First-principles data

Task: estimate the r²SCAN+rVV10 result for the reaction O-H* + CrO2Cl2 → O-CrO2Cl* + HCl (first ligand exchange) on OH-terminated α-cristobalite SiO<sub>2</sub>(101), 4.9 single SiOH/nm² (lateral cell area of 1.63 nm²).
Answer: bond distance of the new Cr-O bond in the product state 1.71 Å